We ran transition-state theory on HSE06-D3(BJ)//r2SCAN+rVV10 on the reaction [C2H3O2]* + WF6 → F* + [C2H3O2]WF5 at a full inhibitor layer of acetic acid (bound by AcOH + NH2* → C2H3O2* + NH3; 4.3 per nm²) on a-Si₃N₄ with 4.3 NH₂/nm² and 4.3 NH/nm² (1.16 nm² cell, gas at 10 Pa) (remark: not checked against measurements; a higher saddle may lie on the way; from a constrained structure, not a true saddle; its edge-sharing tetrahedra may be unusually reactive; one patch of a glass that a learned potential made; the slab has a lower form; with estimated vibrations) and found that its log10 of the rate constant of the reaction from the adsorbed state in s⁻¹ (400 °C) is 0.3.
We ran transition-state theory on HSE06-D3(BJ)//r2SCAN+rVV10 on the reaction Hf(NMe2)4 → Hf(NMe2)3* + NMe2* (Hf(NMe2)4 = tetrakis(dimethylamido)hafnium) at a full inhibitor layer of 3-hexyne (bound by hexyne + H* → C6H11*; 2.8 per nm²) on Cu2O(100) with 5.6 bridging OH per nm² (a model of copper's native oxide) (1.43 nm² cell, gas at 10 Pa) (remark: not checked against measurements; a higher saddle may lie on the way; an unconfirmed saddle; with estimated vibrations) and found that its log10 of the rate constant of the reaction from the adsorbed state in s⁻¹ (250 °C) is -18.8.
We ran transition-state theory on optB88-vdW//r2SCAN+rVV10 on the reaction O-[C5H13O2Si]* + Ru(EtCp)2 → O-Ru(EtCp)* + [C5H13O2Si]EtCp* (Ru(EtCp)2 = bis(ethylcyclopentadienyl)ruthenium) at a full inhibitor layer of trimethoxy(propyl)silane (bound by Si(nPr)(OMe)3 + H* → SiC5H13O2* + CH4O; 2.3 per nm²), less one molecule per cell, on hydroxylated (1̄11) surface of monoclinic ZrO₂, with 4.5 bridging OH groups per nm² (1.33 nm² cell, gas at 10 Pa) (remark: not checked against measurements; with estimated vibrations) and found that its log10 of the rate constant of the reaction from the adsorbed state in s⁻¹ (250 °C) is -23.6.
We ran transition-state theory on rev-vdW-DF2//r2SCAN+rVV10 on the reaction MoCl5 → MoCl4* + Cl* on amorphous SiO₂ with 4.1 OH per 100 Å² of surface (1.45 nm² cell, gas at 10 Pa) (remark: this method missed its lab check on sticking probabilities; one patch of a glass that a learned potential made; the slab has a lower form; with estimated vibrations) and found that its log10 of the rate constant of the reaction from the adsorbed state in s⁻¹ (250 °C) is -14.9.
We ran transition-state theory on optB88-vdW//r2SCAN+rVV10 on the reaction [C5H9O2]* + HfCp(NMe2)3 → NMe2* + [C5H9O2]Hf(C5H5)(NMe2)2* (HfCp(NMe2)3 = (cyclopentadienyl)tris(dimethylamido)hafnium) at a full inhibitor layer of pivalic acid (bound by tBuCOOH → C5H9O2* + ½ H2; 3.4 per nm²), less one molecule per cell, on pristine Cu(111) (1.48 nm² cell, gas at 10 Pa) (remark: not checked against measurements; a lower path may exist; with estimated vibrations) and found that its log10 of the rate constant of the reaction from the adsorbed state in s⁻¹ (250 °C) is -3.8.
When the reaction iPrOH → OiPr* + H* (by O-H scission; iPrOH = isopropanol) on amorphous Al₂O₃ with 7.2 OH per 100 Å² of surface (1.11 nm² cell, gas at 10 Pa) is calculated with transition-state theory on optB88-vdW//r2SCAN+rVV10 (remark: r2SCAN+rVV10 missed its lab check on sticking probabilities; one patch of a glass that a learned potential made; the slab has a lower form; with estimated vibrations), the log10 of the rate constant of the reaction from the adsorbed state in s⁻¹ (250 °C) is 7.7.
When the reaction [C2H5O]* + Ru(EtCp)(dmpd) → dmpd* + [C2H5O]Ru(EtCp) (Ru(EtCp)(dmpd) = (2,4-dimethylpentadienyl)(ethylcyclopentadienyl)ruthenium) at a full inhibitor layer of ethanol (bound by EtOH → C2H5O* + ½ H2; 6.7 per nm²), less one molecule per cell, on clean TiN(100) (1.78 nm² cell, gas at 10 Pa) is calculated with transition-state theory on rev-vdW-DF2//r2SCAN+rVV10 (remark: not checked against measurements; from a constrained structure, not a true saddle; with estimated vibrations), the log10 of the rate constant of the reaction from the adsorbed state in s⁻¹ (250 °C) is -43.3.
We ran transition-state theory on optB88-vdW//r2SCAN+rVV10 on the reaction [C5HF6O2]* + Mo(CO)6 → [C5HF6O2]Mo(CO)5* + CO at a full inhibitor layer of hexafluoroacetylacetone (enol) (bound by Hhfac → C5HO2F6* + ½ H2; 2.6 per nm²) on pristine Mo(110) (1.54 nm² cell, gas at 10 Pa) (remark: not checked against measurements; a higher saddle may lie on the way; an unconfirmed saddle; with estimated vibrations) and found that its log10 of the rate constant of the reaction from the adsorbed state in s⁻¹ (250 °C) is -21.1.
When the reaction O-[C4H12NSi]* + MoO2Cl2 → O-MoO2Cl* + [C4H12NSi]Cl at a full inhibitor layer of bis(dimethylamino)dimethylsilane (bound by SiMe2(NMe2)2 + H* → SiC4H12N* + C2H7N; 3.1 per nm²), less one molecule per cell, on amorphous Ta₂O₅ with 4.7 OH per 100 Å² of surface (1.27 nm² cell, gas at 10 Pa) is calculated with transition-state theory on rev-vdW-DF2//r2SCAN+rVV10 (remark: not checked against measurements; one patch of a glass that a learned potential made; the slab has a lower form; with estimated vibrations), the log10 of the rate constant of the reaction from the adsorbed state in s⁻¹ (400 °C) is 0.8.
We ran transition-state theory on optB88-vdW//r2SCAN+rVV10 on the reaction Ti(NMe2)4 → Ti(NMe2)3* + NMe2* (Ti(NMe2)4 = tetrakis(dimethylamido)titanium) at a full inhibitor layer of butanethiol (bound by BuSH → C4H9S* + ½ H2; 5.7 per nm²), less one molecule per cell, on pristine Ru(0001) (1.57 nm² cell, gas at 10 Pa) (remark: not checked against measurements; from a constrained structure, not a true saddle; with estimated vibrations) and found that its log10 of the rate constant of the reaction from the adsorbed state in s⁻¹ (250 °C) is -38.7.
When the reaction HfCp(NMe2)3 → Hf(C5H5)(NMe2)2* + NMe2* (HfCp(NMe2)3 = (cyclopentadienyl)tris(dimethylamido)hafnium) at a full inhibitor layer of butanoic acid (bound by nPrCOOH → C4H7O* + O* + ½ H2; 4.0 per nm²) on pristine W(110) (1.48 nm² cell, gas at 10 Pa) is calculated with transition-state theory on rev-vdW-DF2//r2SCAN+rVV10 (remark: not checked against measurements; from a constrained structure, not a true saddle; with estimated vibrations), the log10 of the rate constant of the reaction from the adsorbed state in s⁻¹ (250 °C) is -24.2.
We ran transition-state theory on ωB97M-V//r2SCAN+rVV10 on the reaction Hf(NMe2)4 → Hf(NMe2)3* + NMe2* (with further changes of bonds; Hf(NMe2)4 = tetrakis(dimethylamido)hafnium) on hydroxylated (1̄11) surface of monoclinic HfO₂ with terminal and bridging OH coverages of 2.3 and 2.3 nm⁻², respectively (1.31 nm² cell, gas at 10 Pa) (remark: r2SCAN+rVV10 missed its lab check on sticking probabilities; with estimated vibrations) and found that its log10 of the rate constant of the reaction from the adsorbed state in s⁻¹ (250 °C) is 5.1.